First-principles data

BeCdZn2S4 (Cm), neutral sulfur vacancy defect (site 6 of 8), 32-atom cell by r²SCAN -> average outward movement of the atoms coordinating the defect site -0.232 Å, maximum host-atom displacement 0.852 Å
K3ZrTa2O9 (P-3m1), neutral potassium vacancy defect (site 1 of 2), 45-atom cell by r²SCAN -> average outward movement of the atoms coordinating the defect site 0.039 Å, maximum host-atom displacement 0.048 Å